Calculated properties

1. Ni6GeAs (space group P4/mmm): r²SCAN states at the Fermi level 0.49 per eV per atom
2. Zr4Rh3Cu (space group Pmmm): r²SCAN states at the Fermi level 0.74 per eV per atom
3. CaMg3 (space group Fm-3m): r²SCAN states at the Fermi level 0.46 per eV per atom
4. VMoGaC (space group P-6m2): r²SCAN states at the Fermi level 0.45 per eV per atom